Calculated properties

formula & space group & system & functional & work function [eV] \\
\hline
orthorhombic La3Cu & Pnma, #62 & (100) surface plane, 3.5 Å film & HISS & 2.67 \\
Ti3Co2Cu & - & film, in (110) orientation,, about 8 Å thick, with Rh for the outermost Co & DFT-PBEsol & 4.24 \\